DFT results

Crystal & Symmetry & System & Theory & Formation energy per atom [eV per atom] & experiment \\
\hline
BaLu2O4 & Cmcm, #63 & - & r²SCAN & -3.52 & - \\
orthorhombic perovskite cadmium hafnate & - & - & r²SCAN & -2.77 & - \\
Cs2LiAgTe4 & I-4m2 & - & r²SCAN & -0.79 & - \\
HgAu2S2 & P21 & - & r²SCAN+rVV10 & -0.12 & - \\
CsCrZrF7 & Amm2, #38 & - & r²SCAN+U & -3.46 & - \\
actinium fluoride (AcF3) & P63/m, #176 & - & r²SCAN+rVV10 & -4.53 & - \\
copper disulfide (CuS2) & C2/m, #12 & - & r²SCAN+rVV10 & -0.19 & - \\
MnPdTe4 & C2/m & - & r²SCAN+rVV10 & -0.35 & - \\
HfIrSn & F-43m, #216 & - & PBE & -0.68 & - \\
Cu3ScSe3 & C2/m, #12 & no spin & r²SCAN & -0.76 & - \\
BaHfSiO5 & C2/c, #15 & - & r²SCAN & -3.42 & - \\
Rb3MgPd2F9 & P4/mmm & - & r²SCAN & -2.60 & - \\
YSc2TiN4 & I4/mmm, #139 & - & r²SCAN & -1.97 & - \\
dysprosium oxide (Dy2O3) & P-3m1, #164 & - & r²SCAN & -3.86 & Dy2O3 (C-type cubic (bixbyite), Ia-3): formation enthalpy -1860 kJ/mol (298 K) \\
YCd2 & I4/mmm, #139 & - & r²SCAN & -0.32 & - \\
TiMnSn4 & P6222, #180 & - & r²SCAN & -0.11 & - \\